DFT (r2SCAN) gives Mg₃Ag₂ (I4/mmm) an atomic volume of 18.8 Å³ per atom.

DFT (r2SCAN) predicts that Cu₆ScO₈(110) surface (Fm3̄m) has a γ_surf of 1.00 J m⁻².

DFT (r2SCAN) gives LuCuS₂ (Pnma) a modulus of rigidity (G) of 38 GPa and a Young modulus of 98 GPa.

DFT (r2SCAN) predicts that ordered Hf₀.₅Ti₁.₅N (Amm2) has a density of 7.42 g/cm3, an energy relative to the most stable decomposition products of 30 meV/atom, an atomisation energy per atom of 6.40 eV per atom and a N(EF) of 0.45 per eV per atom.

DFT (PBEsol) gives Hf₃Ta₂Ge₃(101̄2) surface (P6₃/mcm) a WF of 4.20 eV.

DFT (r2SCAN) predicts that SmRhZn (Pnma) has an enthalpy of formation of -0.73 eV per atom.

DFT (r2SCAN) gives the (31-1) surface of Ba2Zr3S8 (C2/m) a γ_surf of 0.37 J m⁻².

DFT (r2SCAN) predicts that MnP-type iron arsenide (Pnma) has a magnetization M of 0.00 μB per atom.

DFT (r2SCAN) predicts that the (10-14) surface of Fe4RhGa2 (R-3m) has a WF of 4.24 eV.

DFT (r2SCAN) gives Ta₄AlC₃ MAX phase a bulk modulus of 249 GPa. In the lab, it shows a bulk modulus of 260 GPa.

DFT (PBEsol) gives ordered Zr₀.₅Ti₀.₅N (R3̄m) an atomic volume of 10.6 Å³ per atom.

DFT (r2SCAN) gives BaSn₃O₄ (P3̄m1) an atomic volume of 23.4 Å³ per atom.

DFT (r2SCAN) predicts that Cr₄GeS₈ (F4̄3m) has a magnetization M of 0.00 μB per atom.

DFT (r2SCAN) predicts that Ca₂Ni₇ZnP₃ (I4̄m2) has an atomic volume of 13.7 Å³ per atom.

HSEsol predicts that Sc₂SiSe (I4₁/amd) has a density of 4.12 g/cm3 and an energy relative to the most stable decomposition products of 59 meV/atom.

r2SCAN+D4 predicts that AgSb₂Te₄ (R3̄m) has an atomic volume of 30.1 Å³ per atom.

DFT (r2SCAN) predicts that BiGeTe₃ (P3̄1m) has a modulus of rigidity (G) of 9 GPa and a Young modulus of 23 GPa.

DFT (r2SCAN) predicts that A15 Mo₃Al (Pm3̄n) has an enthalpy of formation of -0.26 eV per atom.

r2SCAN+U predicts that SrV₈O₁₈ (P2/c) has a density of 3.85 g/cm3 and an energy relative to the most stable decomposition products of 72 meV/atom.

DFT (r2SCAN) predicts that SiPN₃ (Cc) has a density of 2.99 g/cm3 and an atomisation energy per atom of 5.29 eV per atom.

DFT (r2SCAN) predicts that Ra₅Ga₆O₁₄ (Cmc2₁) has a STH level depth of 1.75 eV, an EST (hole) of 0.74 eV and an O-centered hole polaron level depth of 1.75 eV.

DFT (r2SCAN) gives Cu₂Hg₃S₄ (P2₁/c) an atomic volume of 22.9 Å³ per atom.

DFT (r2SCAN) predicts that Nb₅Sn(131) surface (Cmmm) has a γ_surf of 1.98 J m⁻².

RPBE predicts that Hf₃SiN₂(101̄0) surface (P6₃/mmc) (remark: on (10−10), next to Hf and Si) has a RPBE energy of N₂ fragments coadsorbed on neighboring sites of -3.05 eV.

DFT (r2SCAN) gives Pd₄Al₃Si (R3) a magnetization M of 0.00 μB per atom.

the study of a defect (r2SCAN+rVV10, against HSE06's band edges) gives the As_Si defect in CdI2-type silicon disulfide (P3̄m1) a defect formation energy (DFE) with EF at the center of the band gap, under defect-favoring growth conditions of 0.76 eV.

DFT (r2SCAN) predicts that lithium niobate (LiNbO₃) (R3) (spin-restricted) has an enthalpy of formation of -2.75 eV per atom. As measured, LiNbO3 (R3c) has a formation enthalpy of -2.774 eV/atom.

DFT (r2SCAN) gives MnCo₂Ga₄(111) surface (P4/mmm) a γ_surf of 1.50 J m⁻².

DFT (r2SCAN) gives the (130) surface plane of indium arsenate (InAsO₄) (Cmcm) a γ_surf of 0.89 J m⁻².

r2SCAN+U+rVV10 gives Cu₂VO₃(AsO₄) (Cc) a calculated band gap Eg of 2.23 eV.

DFT (r2SCAN) gives the (100) surface of CaIrGe3 (I4mm) an energy of hydrogen adsorption with the regularized-restored SCAN (r²SCAN) functional of -0.47 eV.

DFT (r2SCAN) gives NaNi16Pd16Si32 (Cm) (no spin) an enthalpy of formation of -0.40 eV per atom.